## LaNiSi$_{2}$ (Cmcm)
r²SCAN results
per cent change in a-axis length for a unit-cell volume change of 1 per cent: 0.41
per cent change in b-axis length for a unit-cell volume change of 1 per cent: 0.29
percentage change in lattice constant c for a volume change of 1%: 0.30

## SrZn2F6 (P-31m)
r²SCAN results
per cent change in a-axis length for a unit-cell volume change of 1 per cent: 0.23
percentage change in lattice constant c for a volume change of 1%: 0.55

## AsGaO$_{3}$ (Cm)
r²SCAN results
refractive index with the optical electric field at polar angle 60° from the z-axis and azimuthal angle 180° from the x-axis: 1.917
index of refraction for b-polarized light: 1.974
refractive index with the optical electric field at polar angle 30° from the z-axis and azimuthal angle 0° from the x-axis: 1.978

## GeN$_{3}$Ti$_{4}$ (P6$_{3}$/mmc)
r²SCAN results
shortest Ti–N distance: 2.08 Å
shortest Ti–Ge distance: 2.71 Å

## Rh2S3 (R-3c)
r²SCAN results
mean phonon frequency ⟨ω⟩ for Rh atoms: 193 1/cm
mean phonon frequency ⟨ω⟩ for S atoms: 327 1/cm

## Ca$_{2}$Ni$_{3}$O$_{8}$ (C2/m), temperature: 300 K
r²SCAN+U results
median mean free path of heat carriers: 72 nm
median v$_{g}$ (heat carriers): 3.9 km s⁻¹
median phonon lifetime (heat-carrying modes): 16 ps

## CaHK$_{3}$O$_{8}$P$_{2}$ (C2/m), conduction-band electrons
r²SCAN with spin–orbit coupling results
Seebeck coefficient at 900 K and a carrier concentration of 1e+18 cm⁻³: -552 μV/K
Seebeck coefficient at 900 K and a carrier concentration of 1e+19 cm⁻³: -355 μV/K
Seebeck coefficient at 900 K and a carrier concentration of 1e+20 cm⁻³: -170 μV/K

## CaNbO$_{6}$Sb (P$\bar{3}$1c), temperature: 600 K
r²SCAN results
lattice thermal conductivity along the a axis within a single 100 nm grain: 3.1 W m-1 K-1
b-axis κ$_{ph}$ within one 100 nm crystallite: 3.1 W m-1 K-1
grain-interior phonon thermal conductivity parallel to c at 100 nm grain size: 1.6 W m-1 K-1